First-principles data

Task: estimate the DD-PBE0 on HSE06 geometries result for the (Hᵢ + Fᵢ) complex in monoclinic ZrO₂ [No. 14] (charge +1, spin 1/2, about C1 symmetry, nucleus: Zr with 7 O at 2.06 to 2.33 Å and 1 F at 2.25 Å, 2.23 Å from the atom with the most spin) (remark: the isotropic part is numerically unsure by about 3 MHz; the isotropic part lacks core polarization).
Answer: isotropic ⁹¹Zr hyperfine coupling a 3.67 MHz